| compound | system | functional | remark | preferred charge state for a Fermi level at the valence band top of amorphous InGaZnO4 [e] | charge state of lowest formation energy at the conduction band minimum of amorphous InGaZnO4 [e] |
|---|---|---|---|---|---|
| V_O–S complex near the a-Al2O3/a-InGaZnO4 interface | 2.4 Å into the a-InGaZnO4 from interface 1 | HISS | one site in one model; shallow levels aren't counted; includes a wider rearrangement of the stack | 4 | 0.00 |
| V_O–N complex near the a-SiO2/a-InGaZnO4 interface | 1.3 Å into the a-InGaZnO4 from interface 1 | DFT-r2SCAN | one site in one model; shallow levels aren't counted; the passivant doesn't stay bonded at the defect; includes a wider rearrangement of the stack | 4 | -1 |